First-principles data

r2SCAN gives orthorhombic IrLi₃H₆ (Pnma, no. 62) an electron effective mass along b of 0.39 m_e, an electron m* (∥ a) of 0.52 m_e and an effective electron mass in the c direction of 0.79 m_e.